First-principles data

Q: What does r2SCAN+SOC give for an Al_Si center in Hf₂PdSi₂ (space group No. 71) (1-in-16 replacement)?
A: The electronic density of states near the Fermi level (within about 0.4 eV) is 0.508 states/eV per atom.